Simulation summary

formula & symmetry & system & functional & remark & result \\
\hline
rhombohedral Sc$_2$C$_3$N$_6$ & R-3c, rhombohedral & interstitial N (N$_\text{i}$) & r²SCAN with HSE06 band edges & - & zero-phonon line energy E$_{ZPL}$ for capture of a hole by the defect with charge -3 2.64 eV; reorganization energy for hole capture by the q = -3 defect 0.56 eV; average vibrational quantum for hole capture by a center of charge -3 77 meV; lower-bound estimate of the Huang–Rhys parameter S for hole trapping in charge state -3 7.4; classical energy barrier for hole capture by multiphonon emission at charge -3 1.90 eV; free-to-bound emission peak (radiative hole capture, initial q = -3) 2.07 eV \\
CuAu-ordered AlCuS$_2$ & - & Mg atom occupying an Al lattice site (MgAl), at the defect's most favorable μ limit & r²SCAN with HSE06 band edges & further charges may be stable & formation energy at the VBM for charge state -1 1.12 eV \\
orthorhombic Ga$_2$CaO$_4$ & Pna2$_1$, orthorhombic & single Ca ↔ Ga site swap, charge: 0 & DFT-r2SCAN & - & antisite pair formation energy (nearby sites) 2.15 eV \\
orthorhombic Ti$_2$ZrN$_4$ & Cmcm, orthorhombic & neutral vacant Zr site (VZr), under zirconium-rich conditions & DFT-r2SCAN & - & defect formation energy without geometry optimisation 12.24 eV; total moment difference (final − initial) 0.0 Bohr magnetons \\
ZrNi4Sn & F-43m & (110) surface, ending in half a plane of Ni over ZrNi2Sn & DFT-r2SCAN & - & workfunction 4.3 eV \\
Sr2TiO3F2 & P4/nmm & Al on Ti's site & r²SCAN with HSE06 band edges & further charges may be stable & unpaired electron count at charge 0 1; unpaired electron count at charge -1 0.00 \\
Ba4HfRu3O12 & R-3m & (10-11) surface, ending in Ba over O, from the bulk band edges & DFT-HSE06 & - & ionization potential 4.0 eV \\
monoclinic GaInCu$_2$Te$_2$Se$_2$ & C2, monoclinic & (110) facet, Cu-terminated, with Se beneath, from the bulk band edges & r²SCAN+rVV10 & - & ionization potential 5.0 eV \\
trigonal Nb$_2$CTeS & P3m1, trigonal & - & r²SCAN+rVV10 & - & monolayer thickness between outermost atomic centers 5.98 Å; single-layer strain on separation from the parent crystal 0.0 %; interlayer spacing in the crystal 9.18 Å; d$_{min}$ (interlayer, atom to atom) 3.73 Å \\
alpha-quartz GeO$_2$ & P3$_1$21, trigonal & N-vacancy pair (NO–VO) & DFT-r2SCAN & N_O–v_O(-1) has rearranged away from the named sites & binding energy of the complex for (N$_\text{O}$-Va$_\text{O}$) (q = -1) from N$_\text{O}$ (q = -1) + Va$_\text{O}$ (q = 0) (isolated defects minus complex) 0.65 eV \\
Cu4SiP8 & I41/a & (110) surface, ending in Cu over P, Cu and P, from the bulk band edges & DFT-HSE06 & - & ionization potential 5.7 eV \\
Ba2W3O10 & C2/m & (001) surface, ending in WO2 over 2 O and, on the other side, ending in Ba over Ba and O & r²SCAN+U & - & mean surface energy γ 0.82 J m⁻²; half the trace of the mean surface stress tensor (tensile positive) 0.1 N/m \\
HfSe2S & P21/m & (100) surface, ending in Se over S, from the bulk band edges & r²SCAN+rVV10 & - & EA 4.8 eV \\
orthorhombic KRbS & Pnma, orthorhombic & Cl atom occupying a S lattice site (ClS) & r²SCAN+rVV10 with HSE06 band edges & - & trap level E$_t$ − E$_v$ (0/1+) 3.33 eV; trap depth E$_c$ − E$_t$ (0/1+) 0.08 eV \\
monoclinic In$_2$Ag$_2$Te$_3$S & C2, monoclinic & (110) facet, Te-terminated, with In beneath, from the bulk band edges & DFT-HSE06 & - & EA 4.5 eV \\
orthorhombic AgFeSe$_2$O$_6$ & Pna2$_1$, orthorhombic & (100) facet, O-terminated, with O, Se, O and Ag beneath & r²SCAN+U & - & specific surface energy 0.8 J m⁻² \\